| Compound | Space group | Theory | ΔH_f [eV atom⁻¹] |
|---|---|---|---|
| Cu7Sb2Te2 | P4mm | DFT-r2SCAN | 0.00 |
| NaZn5S5I | Pca2_1 | r2SCAN+rVV10 | -1.02 |
| RbV4O10 | C2/m | DFT-r2SCAN | -2.55 |
| CuSbTe | C2/m | vdW-DF3-opt2 | 0.06 |